First-principles data

formula; symmetry; case; theory; computed band gap [eV]
triclinic V2PdO6; P-1; on the lattice of CuV2O6; r²SCAN; 1.05
trigonal Pt3HfS8; P-3m1; -1.5% biaxial strain in the (0001) plane; HSE06+D3(BJ); 0.50